DFT results

At the r²SCAN level, BaZn2Al2N4 (P4/m) shows a net magnetization of 0.00 μ_B/atom.

At the r²SCAN level, the (331) surface plane of ordered BeSe0.75S0.25 (P-43m) shows a surface energy per unit area of 0.81 J m⁻².

At the r²SCAN level, Fe2(TeO3)3 (ferric tellurite) (Pnma) shows a ρ of 5.72 g/cm^3 and an E_coh of 4.25 eV per atom.

At the r²SCAN level, Cs2La3Y3Ge5Se7 (P1) shows a K_0 of 35 GPa.

According to r²SCAN, TlGaO3 (Pnma) has a ρ of 9.65 g/cm^3, an E_hull (compound itself excluded from the hull) of 39 meV/atom and an E_coh of 4.09 eV per atom.

At the G0W0@r²SCAN level, Li3Ba3Lu2ScO9 (C2221) shows a calculated electronic energy gap E_g in the G0W0 approximation of 5.10 eV.

At the r²SCAN level, the (310) surface plane of Sr12RuGe3H6O4 (Im-3) (remark: may be polar) shows a surface energy per unit area of 0.93 J m⁻².

According to HSE, CuZn2InSe4 (I-42m) has a net magnetization of 0.00 μ_B/atom.